Calculated properties

Within binary-encounter-Bethe (BEB) theory on Hartree-Fock orbitals with an ωB97M-V threshold, gaseous MoF3 (name: molybdenum trifluoride) (remark: not checked against measurements) is found to have a Maxwellian electron-impact ionization rate coefficient at Te = 2 eV of 8.7e-17 m³/s, a Maxwellian electron-impact ionization rate coefficient at Te = 3 eV of 7.3e-16 m³/s and a Maxwellian electron-impact ionization rate coefficient at Te = 5 eV of 5.3e-15 m³/s.
gaseous OsH (name: osmium monohydride) was studied in binary-encounter-Bethe (BEB) theory on G0W0 levels//ωB97X-D3(BJ) (remark: not checked against measurements), where its Maxwellian electron-impact ionization rate coefficient at Te = 2 eV equals 8.1e-16 m³/s, its Maxwellian electron-impact ionization rate coefficient at Te = 3 eV equals 4.5e-15 m³/s, its Maxwellian electron-impact ionization rate coefficient at Te = 5 eV equals 2.1e-14 m³/s and its Maxwellian electron-impact ionization rate coefficient at Te = 10 eV equals 7.8e-14 m³/s.
Within binary-encounter-Bethe (BEB) theory on G0W0 levels//ωB97X-D3(BJ), gaseous InMe(dmae) (name: (2-dimethylaminoethoxo)(methyl)indium) (remark: not checked against measurements) is found to have a Maxwellian electron-impact ionization rate coefficient at Te = 2 eV of 1.2e-15 m³/s, a Maxwellian electron-impact ionization rate coefficient at Te = 3 eV of 6.7e-15 m³/s, a Maxwellian electron-impact ionization rate coefficient at Te = 5 eV of 3.6e-14 m³/s and a Maxwellian electron-impact ionization rate coefficient at Te = 10 eV of 1.7e-13 m³/s.
Within binary-encounter-Bethe (BEB) theory on G0W0 levels//ωB97X-D3(BJ), gaseous Sn(OtBu) (name: (tert-butoxo)tin) (remark: not checked against measurements) is found to have a Maxwellian electron-impact ionization rate coefficient at Te = 2 eV of 1.4e-15 m³/s, a Maxwellian electron-impact ionization rate coefficient at Te = 3 eV of 6.9e-15 m³/s, a Maxwellian electron-impact ionization rate coefficient at Te = 5 eV of 3.3e-14 m³/s and a Maxwellian electron-impact ionization rate coefficient at Te = 10 eV of 1.4e-13 m³/s.
Within binary-encounter-Bethe (BEB) theory on G0W0 levels//ωB97X-D3(BJ), gaseous ZnEt2(SMe2) (name: (dimethyl sulfide)diethylzinc) (remark: not checked against measurements) is found to have a Maxwellian electron-impact ionization rate coefficient at Te = 2 eV of 8.8e-16 m³/s, a Maxwellian electron-impact ionization rate coefficient at Te = 3 eV of 6.2e-15 m³/s, a Maxwellian electron-impact ionization rate coefficient at Te = 5 eV of 3.7e-14 m³/s and a Maxwellian electron-impact ionization rate coefficient at Te = 10 eV of 1.8e-13 m³/s.
gaseous VH(NHMe)3 (name: hydridotris(methylamido)vanadium) was studied in binary-encounter-Bethe (BEB) theory on Hartree-Fock orbitals with an ωB97M-V threshold (remark: not checked against measurements; its ionization threshold is unsure), where its Maxwellian electron-impact ionization rate coefficient at Te = 2 eV equals 5.7e-16 m³/s, its Maxwellian electron-impact ionization rate coefficient at Te = 3 eV equals 4.1e-15 m³/s, its Maxwellian electron-impact ionization rate coefficient at Te = 5 eV equals 2.5e-14 m³/s and its Maxwellian electron-impact ionization rate coefficient at Te = 10 eV equals 1.3e-13 m³/s.
gaseous 4-CF3C6H4NH2 (name: 4-(trifluoromethyl)aniline) was studied in binary-encounter-Bethe (BEB) theory on G0W0 levels//ωB97X-D3(BJ) (remark: not checked against measurements), where its Maxwellian electron-impact ionization rate coefficient at Te = 2 eV equals 5.4e-16 m³/s, its Maxwellian electron-impact ionization rate coefficient at Te = 3 eV equals 3.8e-15 m³/s, its Maxwellian electron-impact ionization rate coefficient at Te = 5 eV equals 2.4e-14 m³/s and its Maxwellian electron-impact ionization rate coefficient at Te = 10 eV equals 1.3e-13 m³/s.
Within binary-encounter-Bethe (BEB) theory on G0W0 levels//ωB97X-D3(BJ), gaseous GeH2F2 (name: difluorogermane) (remark: not checked against measurements) is found to have a Maxwellian electron-impact ionization rate coefficient at Te = 2 eV of 2.6e-17 m³/s, a Maxwellian electron-impact ionization rate coefficient at Te = 3 eV of 3.9e-16 m³/s, a Maxwellian electron-impact ionization rate coefficient at Te = 5 eV of 4e-15 m³/s and a Maxwellian electron-impact ionization rate coefficient at Te = 10 eV of 2.9e-14 m³/s.